Calculated properties

ordered BaZnGe0.5Sn0.5 in P-6m2, #187, gallium substitutional on tin, 1 out of 4 by HSE12s (remark: doubtful: the average over energy may be far from the value at the Fermi level itself, and can even change the other way) → density of states within about 0.4 eV of the Fermi level 0.265 states/eV per atom
Mg3RhAl3Si2 in P-62m, (10-10) surface, 5.8 Å film by optB88-vdW (remark: doubtful: it includes the strain energy of another functional's geometry) → surface energy 1.03 J/m2
AlB2-type B2Sc in P6/mmm, #191, nitrogen substitutional on boron, 1 out of 16 by GGA-PBEsol → density of states within about 0.4 eV of the Fermi level 0.279 states/eV per atom
Pd2Si2Tm(100) surface in I4/mmm, #139, thickness t = 6.1 Å by GGA-PBEsol → surface energy 1.59 J/m2
MgScY2(110) surface in P4/mmm, #123, thickness t = 12.4 Å by DFT-LDA (remark: doubtful: it includes the strain energy of another functional's geometry) → surface energy 1.05 J/m2
AuPd7 in Fm-3m, #225, platinum substitutional on palladium (next to 2 Au and 10 Pd), 1 out of 28 by GGA-PBEsol → density of states within about 0.4 eV of the Fermi level 1.531 states/eV per atom
AgAuGa2Se4 in I-4, #82, tin substitutional on gallium (site 1 of 2), 1 out of 10 by vdW-DF-cx (remark: doubtful: it includes the strain energy of another functional's geometry) → substitution energy 1.15 eV
Cu2SiO3 in Cmc21 by r²SCAN (remark: doubtful: it relaxed to a cell whose proportions differ from the given one's by over 8%) → formation energy -1.62 eV/atom
BiGaTe2 in R-3m, #166 by GGA-PBEsol → shear modulus (Hill average) 29.39 GPa, Young's modulus (Hill average) 70.46 GPa, elastic constant C11 76.58 GPa, elastic constant C12 13.06 GPa, elastic constant C13 27.79 GPa, elastic constant C33 60.11 GPa
AlCuGaHf in Pmmm, #47 by HSE → density of states within about 0.4 eV of the Fermi level 0.265 states/eV per atom
ordered Hf0.125Zr0.875N in P-6m2, #187 by DFT-LDA → density of states within about 0.4 eV of the Fermi level 0.275 states/eV per atom
InNiO3(001) surface in Pnma, #62, thickness t = 10.2 Å by r²SCAN → work function 6.04 eV
Br2Cl4GeRb2 in I4/mmm, #139, selenium substitutional on chlorine, 1 out of 16 by r²SCAN → lattice constant a 7.278 Å, lattice constant c 10.07 Å, mean distance from the doped site to its nearest neighbour 2.399 Å, change in volume per atom 0.749 %
Co5V(010) surface in Cmmm, #65, thickness t = 10.5 Å by vdW-DF-cx (remark: doubtful) → work function 4.47 eV
Ga2InSe2Te in Cm, #8 by PBE0@PBE → computed smallest direct gap 1.726 eV
Ba2O4Si(010) surface in P2_1/m, #11, thickness t = 8.5 Å by HSE → mean distance to the nearest neighbour 1.909 Å, distance between the film's outermost nuclei 7.957 Å, shortest distance between two atoms 1.616 Å
Pb19S15Se6Sn2 in Cm, #8, distant dopant pair by HISS → computed widest gap near the Fermi level 0.664 eV, computed gap between filled and empty levels 0.664 eV
Au2Ge2ScY in P3m1, #156 by rev-vdW-DF2 (remark: doubtful: the average over energy may be far from the value at the Fermi level itself, and can even change the other way) → density of states within about 0.4 eV of the Fermi level 0.418 states/eV per atom
RhPt12In3 in P4/mmm, neutral Pt vacancy (site 3 of 5), 32-atom cell by r²SCAN → mean outward shift of the defect site's first shell of neighbours -0.021 Å, largest shift of a host atom 0.045 Å
barite-type ClO4Tl(001) surface, thickness t = 11.2 Å by HSEsol+SOC → computed band gap 5.87 eV
Nb8Ni(110) surface in I4/mmm, #139, thickness t = 6.8 Å by GGA-PBEsol → work function 4.71 eV
Ir3MgZr2(110) surface in P4/mmm, #123, thickness t = 9.3 Å by GGA-PBEsol → work function 4.34 eV
NbRh8(001) surface in I4/mmm, #139, thickness t = 7.6 Å by HSE12s → computed band gap 0.00 eV
ordered Zr0.25Ti0.75SiO4 in C2, #5 by MACE-MPA-0+D3(BJ) (machine-learned potential) → bulk modulus 203 GPa
Br4KOOs, strontium substitutional on potassium in a sheet, 1 out of 4 by GGA-PBEsol (remark: doubtful) → work function 6.21 eV
AuNTi3 in Cmcm, #63, carbon substitutional on nitrogen, 1 out of 6 by HSE (remark: doubtful: it includes the strain energy of another functional's geometry) → substitution energy 1.75 eV
MnTe6Ti2, arsenic substitutional on tellurium (next to 2 Mn and 1 Ti) in a sheet, 1 out of 18 by r2SCAN+rVV10 (remark: doubtful) → spin polarisation near the Fermi level 32.89 %, net spin moment of the cell 9.549 μB
CaRuNiSi2 in I-4m2 by MACE-MPA-0 (machine-learned potential) → elastic constant C44 61.00 GPa, Poisson's ratio (Hill average) 0.278, longitudinal speed of sound in a polycrystal 5.930 km/s, transverse speed of sound in a polycrystal 3.288 km/s, elastic Debye temperature 430.2 K
CoNi3(10-10) surface in R-3m, #166, thickness t = 6.4 Å by HSE → computed band gap 0.00 eV
h-O3W in P6/mmm, #191, hafnium substitutional on tungsten, doped with 11.1% hafnium by HSE → computed gap between filled and empty levels 0.000 eV
BiMnSe3 in P21/m, (100) surface, 12.0 Å film by r²SCAN → density of states within about 0.2 eV of the Fermi level 0.275 states/eV per atom, spin polarisation near the Fermi level 95.28 %, largest spin moment on one atom 3.930 μB
TiFe4Zn in F-43m by GGA-PBEsol (remark: doubtful) → density of states within about 0.4 eV of the Fermi level 0.794 states/eV per atom, spin polarisation near the Fermi level 3.83 %, largest spin moment on one atom 1.592 μB